9R-barium metasilicate, (0001)-plane biaxial strain: +1.5%, cell clamped out of plane
functional: SCAN
calculated minimum vertical band gap: 4.143 eV

C4H10Se (#4)
functional: rVV10
calculated minimum vertical band gap: 3.328 eV

Ag3AsS4 (Pmn21)
functional: WC
calculated minimum vertical band gap: 0.556 eV

Zr2PdS6 (#2)
functional: HSE06+D3
calculated minimum vertical band gap: 1.752 eV
direction-averaged hole mass m_h (harmonic mean): 0.781 m₀

Li14P2N6O3 (#147), (0001)-plane biaxial strain: +2.4%, cell clamped out of plane
functional: GGA-PBEsol
calculated minimum vertical band gap: 3.914 eV

Ag3PSe4 (#31), under biaxial strain of -3% in the (001) plane
functional: r²SCAN
calculated minimum vertical band gap: 1.062 eV

Al2SbP (#122), under 2 GPa pressure
functional: HSE
calculated minimum vertical band gap: 1.353 eV
optical transition energy (median): 5.077 eV

CsScH2P2O8 (#14), uniaxial [100] strain of +3%
functional: HSE
calculated minimum vertical band gap: 6.996 eV
direction-averaged hole mass m_h (harmonic mean): 4.159 m₀

SbS2 (#12), under biaxial strain of +3% in the (001) plane
functional: evGW0@r2SCAN
calculated minimum vertical band gap: 1.679 eV

Li2MgC2O6 (#148)
functional: HSE06@PBE
calculated minimum vertical band gap: 7.357 eV

BiSF (P4/nmm), on the lattice of YSF
functional: AM05
calculated minimum vertical band gap: 1.536 eV

C6H4FNO2 (P1), at 2 GPa
functional: HSE06+D3(BJ)
calculated minimum vertical band gap: 4.058 eV

C2N2S (#61), under biaxial strain of +3% in the (100) plane
functional: HSE06+D3(BJ)
calculated minimum vertical band gap: 5.052 eV

La2Zr2S7 (#227)
functional: CAM-B3LYP
calculated minimum vertical band gap: 5.048 eV

BiNS2F6 (#65), [100]–[010] shear strain: +0.75%
functional: GW (G₀W₀@HSE06)
calculated minimum vertical band gap: 5.643 eV

Na2ScAsSe2S2 (P2/m), on the lattice of Na2ScSbSe2S2
functional: CAM-B3LYP
calculated minimum vertical band gap: 4.550 eV

Pb3ZnTe4 (R-3m)
functional: HSE
calculated minimum vertical band gap: 0.974 eV

C10H8Br2F2N2Pt (#2), under 0.5 GPa pressure
functional: LDA
calculated minimum vertical band gap: 2.027 eV

sodium yttrium oxide (NaYO2) (#141)
functional: HSE
calculated minimum vertical band gap: 6.010 eV

krypton (Kr) (#225)
functional: HSE06+D3
calculated minimum vertical band gap: 8.647 eV
measured: Kr (solid, Fm-3m): band gap 11.7 eV (from Wannier series limit, n=2 and 3 lines, optical exciton series)

AgLaO2 (#166)
functional: HSE
calculated minimum vertical band gap: 4.307 eV

InGa2BP4 (P-42m)
functional: HSE
calculated minimum vertical band gap: 1.546 eV

AgNCO (#160), same cell size and shape as NaNCO
functional: HSE
calculated minimum vertical band gap: 3.165 eV

C12H12Sb2S2 (P-1), at 3 GPa
functional: r2SCAN+rVV10
calculated minimum vertical band gap: 1.426 eV